DFT results

According to GW (G0W0 from r2SCAN), CsLiMnTe<sub>2</sub> (I-4m2) (-1.6% biaxial strain parallel to (001)) (remark: not the ground state) has a theoretical energy gap of 2.9 eV.

At the HSE06 hybrid DFT level, LiGdPtGe<sub>2</sub> (I-4m2) shows a theoretical energy gap of 0.0 eV.